According to PBE, ordered NbAs0.5P0.5 [Imm2, No. 44] (+0.5% (001) biaxial strain) has an energy relative to the unstrained cell of 0.787 meV/atom and a mean in-plane stress, positive in tension of 1.649 GPa.
According to PBEsol, LiNb2AgO6 [R32, No. 155] (uniaxial [0001] strain of -1%) has an energy relative to the unstrained cell of 0.684 meV/atom and a uniaxial stress, positive in tension of -1.735 GPa.